First-principles data

CaTeO$_{3}$ (calcium tellurite) (P2$_{1}$/c)
functional: DFT-PBEsol
orientationally averaged effective hole mass (harmonic average): 3.466 mₑ

Al$_{2}$LaO$_{6}$Sc (Imm2), -1.6% biaxial strain parallel to (001)
functional: vdW-DF
orientationally averaged effective hole mass (harmonic average): 1.078 mₑ

Ag$_{2}$CaS$_{2}$ (P$\bar{3}$m1)
functional: DFT (LDA)
orientationally averaged effective hole mass (harmonic average): 0.318 mₑ
50th-percentile optical transition energy: 4.552 eV

CH$_{3}$N$_{3}$O$_{2}$S (P$\bar{1}$)
functional: rVV10
remark: doubtful
orientationally averaged effective hole mass (harmonic average): 4.421 mₑ

C (C2/m), +1% uniaxial strain along [100]
functional: vdW-DF2
orientationally averaged effective hole mass (harmonic average): 0.571 mₑ
strain-induced change in total energy: 1.877 meV/atom
uniaxial stress (+ tensile, − compressive): 9.745 GPa
experimental value: C (diamond, Fd-3m): hole mass = 1.1 m_e (single crystal, effective mass from Hall data, natural p-type, Hall measurements)

C12H8AgN5O3 (No. 5)
functional: DFT (r2SCAN)
remark: doubtful
orientationally averaged effective hole mass (harmonic average): 4.004 mₑ

C2H6Br5SeTa (Cmc21), -0.8% biaxial strain in the (100) plane
functional: optB88-vdW
remark: doubtful
orientationally averaged effective hole mass (harmonic average): 2.186 mₑ

In$_{2}$S$_{8}$Zn$_{5}$ (I$\bar{4}$m2), uniaxial strain ∥ [110]: -1.6%
functional: DFT (r2SCAN)
orientationally averaged effective hole mass (harmonic average): 0.554 mₑ